Simulation summary

Calculations on rhombohedral Al₂SSe (R3m) (cell parameters taken from Ga₂SeS) with DFT (LDA) yield a hole mass (harmonic mean over directions) of 0.403 m_e.